With PET-OMat-S (machine-learned potential), we obtain for Fe5Zn in P4/mmm a shear modulus (Hill average) of 51.02 GPa, a Young's modulus (Hill average) of 132.8 GPa, an elastic constant C11 of 138.3 GPa, an elastic constant C12 of 94.33 GPa, an elastic constant C13 of 99.04 GPa and an elastic constant C33 of 142.8 GPa. Calculations on Fe5PtPd4 in Cmmm with EAM (force field) yield a shear modulus (Hill average) of 56.17 GPa, a Young's modulus (Hill average) of 152.3 GPa, a Poisson's ratio (Hill average) of 0.356, a longitudinal speed of sound in a polycrystal of 4.716 km/s, a transverse speed of sound in a polycrystal of 2.229 km/s and an elastic Debye temperature of 315.8 K. With MACE-MPA-0 (machine-learned potential), we obtain for B2 LaIn a shear modulus (Hill average) of 14.33 GPa, a Young's modulus (Hill average) of 39.07 GPa, an elastic constant C11 of 53.40 GPa, an elastic constant C12 of 44.52 GPa, an elastic constant C44 of 29.70 GPa and a Poisson's ratio (Hill average) of 0.363. With MACE-MPA-0 (machine-learned potential), we obtain for LiZn2ScO4 in Aem2 a shear modulus (Hill average) of 39.97 GPa, a Young's modulus (Hill average) of 106.2 GPa, a highest zone-centre vibration of the computed cell of 623.9 cm⁻¹, an energy relative to the I-42m order of 4.803 meV/atom, a Poisson's ratio (Hill average) of 0.328 and a longitudinal speed of sound in a polycrystal of 6.168 km/s. Calculations on matlockite-type bismuth oxyiodide with rVV10 yield a shear modulus (Hill average) of 20.37 GPa, a Young's modulus (Hill average) of 51.57 GPa, an elastic constant C11 of 98.37 GPa, an elastic constant C12 of 41.72 GPa and an elastic constant C13 of 19.11 GPa. With MACE-MPA-0+D3(BJ) (machine-learned potential), we obtain for MgZn4Se4Te in R3m a shear modulus (Hill average) of 18.62 GPa, a Young's modulus (Hill average) of 50.18 GPa, an elastic constant C11 of 86.04 GPa, an elastic constant C12 of 39.08 GPa, an elastic constant C13 of 34.34 GPa and an elastic constant C33 of 107.0 GPa. With SevenNet-l3i5 (machine-learned potential), we obtain for AgCu2PbSe4 in I-42m a shear modulus (Hill average) of 10.06 GPa, a Young's modulus (Hill average) of 28.34 GPa, an elastic constant C11 of 58.37 GPa, an elastic constant C12 of 47.09 GPa, an elastic constant C13 of 48.54 GPa and an elastic constant C33 of 64.90 GPa. With PET-OMat-S (machine-learned potential), we obtain for Sc5Ga3N8 in C222 a shear modulus (Hill average) of 119.1 GPa, a Young's modulus (Hill average) of 296.9 GPa, an energy relative to the P2/m order of 8.479 meV/atom, a Poisson's ratio (Hill average) of 0.246, a longitudinal speed of sound in a polycrystal of 8.279 km/s and a transverse speed of sound in a polycrystal of 4.804 km/s. With rVV10, we obtain for C10H7Sb3 in P-1 a shear modulus (Hill average) of 2.68 GPa, a Young's modulus (Hill average) of 7.42 GPa and a Poisson's ratio (Hill average) of 0.383. With PET-MAD-S 1.6+D3(BJ) (machine-learned potential), we obtain for Fr2TiH6 in P-3m1 (cell parameters taken from Fr2HfH6) a shear modulus (Hill average) of 5.87 GPa, a Young's modulus (Hill average) of 13.46 GPa, an elastic constant C11 of 21.18 GPa, an elastic constant C12 of 5.26 GPa, an elastic constant C13 of 3.08 GPa and an elastic constant C33 of 5.25 GPa. With PET-MAD-S 1.6+D3(BJ) (machine-learned potential), we obtain for SnGeS2Se2 in Cm a shear modulus (Hill average) of 19.11 GPa, a Young's modulus (Hill average) of 49.29 GPa and a Poisson's ratio (Hill average) of 0.289. Calculations on BeNa2GeS4 in I-4 with PET-OMat-S (machine-learned potential) yield a shear modulus (Hill average) of 15.29 GPa, a Young's modulus (Hill average) of 40.50 GPa, an elastic constant C11 of 82.37 GPa, an elastic constant C12 of 26.98 GPa, an elastic constant C13 of 31.37 GPa and an elastic constant C33 of 35.51 GPa. Calculations on IrNiAg3Ru2 in Cm with SevenNet-l3i5 (machine-learned potential) yield a shear modulus (Hill average) of 34.18 GPa, a Young's modulus (Hill average) of 95.83 GPa, a Poisson's ratio (Hill average) of 0.402, a longitudinal speed of sound in a polycrystal of 4.159 km/s, a transverse speed of sound in a polycrystal of 1.683 km/s and an elastic Debye temperature of 228.7 K. With GGA-PBEsol, we obtain for In3ScO6 in R-3 a shear modulus (Hill average) of 60.14 GPa, a Young's modulus (Hill average) of 160.4 GPa, an elastic constant C11 of 253.6 GPa, an elastic constant C12 of 118.5 GPa and an elastic constant C13 of 125.9 GPa. With PET-MAD-S 1.6 (machine-learned potential), we obtain for InGa3Al4As8 in C2 a shear modulus (Hill average) of 37.47 GPa, a Young's modulus (Hill average) of 94.39 GPa, a Poisson's ratio (Hill average) of 0.260, a Vickers hardness (empirical estimate) of 5.658 GPa, a longitudinal speed of sound in a polycrystal of 5.037 km/s and a transverse speed of sound in a polycrystal of 2.871 km/s. With MACE-MPA-0 (machine-learned potential), we obtain for V4Fe7RhSi4 in P-43m a shear modulus (Hill average) of 104.4 GPa, a Young's modulus (Hill average) of 280.4 GPa, an elastic constant C11 of 402.0 GPa, an elastic constant C12 of 246.0 GPa, an elastic constant C44 of 126.9 GPa and a Poisson's ratio (Hill average) of 0.343. With GFN1-xTB (tight binding), we obtain for germanium (Ge) a shear modulus (Hill average) of 33.27 GPa, a Young's modulus (Hill average) of 86.06 GPa, an elastic constant C11 of 104.4 GPa, an elastic constant C12 of 51.96 GPa, an elastic constant C44 of 39.01 GPa and a Poisson's ratio (Hill average) of 0.293. In experiments on it, the shear modulus is 54.8 GPa, the Young's modulus is 131.6 GPa (isotropic aggregate from single-crystal data), the C11 is 129.8 GPa (single crystal, 298 K), the C12 is 48.3 GPa (single crystal, 298 K), the C44 is 66.8 GPa (single crystal, 298 K) and the Poisson's ratio is 0.28. Calculations on CdWN2 in P6_3/mmc (cell parameters taken from ZnWN2) with MACE-MPA-0 (machine-learned potential) (remark: doubtful: it relaxed to a cell whose proportions differ from the given one's by over 8%) yield a shear modulus (Hill average) of 93.23 GPa, a Young's modulus (Hill average) of 263.4 GPa, an elastic constant C11 of 656.9 GPa, an elastic constant C12 of 395.4 GPa, an elastic constant C13 of 414.1 GPa and an elastic constant C33 of 775.6 GPa. Calculations on LuNiIn2 in Cmcm with PET-OMat-S (machine-learned potential) yield a shear modulus (Hill average) of 33.82 GPa, a Young's modulus (Hill average) of 89.26 GPa, a Poisson's ratio (Hill average) of 0.320, a longitudinal speed of sound in a polycrystal of 3.670 km/s, a transverse speed of sound in a polycrystal of 1.889 km/s and an elastic Debye temperature of 230.9 K. With SevenNet-0 (machine-learned potential), we obtain for BaRh3Sn2 in P6/mmm a shear modulus (Hill average) of 37.12 GPa, a Young's modulus (Hill average) of 98.33 GPa, an elastic constant C11 of 117.9 GPa, an elastic constant C12 of 56.55 GPa, an elastic constant C13 of 86.90 GPa and an elastic constant C33 of 200.0 GPa. Calculations on AuBi3O6 in P2/m with SevenNet-l3i5+D3(BJ) (machine-learned potential) yield a shear modulus (Hill average) of 25.81 GPa, a Young's modulus (Hill average) of 69.76 GPa, a Poisson's ratio (Hill average) of 0.352, a longitudinal speed of sound in a polycrystal of 3.364 km/s, a transverse speed of sound in a polycrystal of 1.609 km/s and an elastic Debye temperature of 216.9 K. Calculations on YbCl2 in Pnnm with GGA-PBEsol (remark: 4f levels left out) yield a shear modulus (Hill average) of 14.83 GPa, a Young's modulus (Hill average) of 37.64 GPa, a Poisson's ratio (Hill average) of 0.269, a longitudinal speed of sound in a polycrystal of 3.007 km/s and a transverse speed of sound in a polycrystal of 1.690 km/s. With r²SCAN, we obtain for Rb2CaMgSb2 in P-4m2 (on the lattice of Rb2CaMgBi2) a shear modulus (Hill average) of 11.12 GPa, a Young's modulus (Hill average) of 27.23 GPa, an elastic constant C11 of 39.51 GPa, an elastic constant C12 of 6.32 GPa and an elastic constant C13 of 9.07 GPa. With MACE-MPA-0 (machine-learned potential), we obtain for Hf5Rh in C2/m a shear modulus (Hill average) of 51.64 GPa, a Young's modulus (Hill average) of 137.6 GPa, a Poisson's ratio (Hill average) of 0.333, a longitudinal speed of sound in a polycrystal of 3.913 km/s, a transverse speed of sound in a polycrystal of 1.960 km/s and an elastic Debye temperature of 239.2 K. With SevenNet-l3i5 (machine-learned potential), we obtain for Ca3Ta2O3S4 in P6_3 a shear modulus (Hill average) of 19.80 GPa, a Young's modulus (Hill average) of 52.85 GPa, an elastic constant C11 of 76.95 GPa, an elastic constant C12 of 40.51 GPa, an elastic constant C13 of 38.76 GPa and an elastic constant C33 of 90.56 GPa. With PET-OMat-S (machine-learned potential), we obtain for CaAg2Sn2 in I4/mmm a shear modulus (Hill average) of 14.46 GPa, a Young's modulus (Hill average) of 39.44 GPa, a Poisson's ratio (Hill average) of 0.363, a longitudinal speed of sound in a polycrystal of 3.225 km/s, a transverse speed of sound in a polycrystal of 1.494 km/s and an elastic Debye temperature of 170.7 K. With GGA-PBEsol, we obtain for MnCoZrSi2 in I-4m2 a shear modulus (Hill average) of 67.69 GPa, a Young's modulus (Hill average) of 181.1 GPa, an elastic constant C11 of 257.2 GPa, an elastic constant C12 of 153.1 GPa, an elastic constant C13 of 162.0 GPa and an elastic constant C33 of 213.5 GPa. Calculations on Ga4Al2N5Sb in Cm with PET-OMAD-S (machine-learned potential) (remark: doubtful: it relaxed to a cell whose proportions differ from the given one's by over 8%) yield a shear modulus (Hill average) of 69.01 GPa, a Young's modulus (Hill average) of 176.9 GPa, a Poisson's ratio (Hill average) of 0.282, a longitudinal speed of sound in a polycrystal of 6.447 km/s, a transverse speed of sound in a polycrystal of 3.554 km/s and an elastic Debye temperature of 497.9 K. Calculations on NaGaS2 in I-42d with PET-OMat-S (machine-learned potential) yield a shear modulus (Hill average) of 13.65 GPa, a Young's modulus (Hill average) of 36.24 GPa, an elastic constant C11 of 70.80 GPa, an elastic constant C12 of 26.48 GPa, an elastic constant C13 of 31.13 GPa and an elastic constant C33 of 31.01 GPa. With PET-OMAD-S (machine-learned potential), we obtain for Ta2Ti2S6TeSe in Cm a shear modulus (Hill average) of 24.01 GPa, a Young's modulus (Hill average) of 56.93 GPa, a Poisson's ratio (Hill average) of 0.186, a longitudinal speed of sound in a polycrystal of 3.248 km/s, a transverse speed of sound in a polycrystal of 2.018 km/s and an elastic Debye temperature of 243.6 K. Calculations on C3H5Br5NNb in Pna21 with PET-MAD-S 1.6+D3(BJ) (machine-learned potential) yield a shear modulus (Hill average) of 4.01 GPa, a Young's modulus (Hill average) of 10.39 GPa and a Poisson's ratio (Hill average) of 0.294. With PET-MAD-S 1.6 (machine-learned potential), we obtain for Li2InBS4 in Ama2 a shear modulus (Hill average) of 25.04 GPa, a Young's modulus (Hill average) of 64.07 GPa, a highest zone-centre vibration of the computed cell of 748.3 cm⁻¹, an energy relative to the I-4 order of 45.59 meV/atom, a Poisson's ratio (Hill average) of 0.280 and a longitudinal speed of sound in a polycrystal of 5.280 km/s.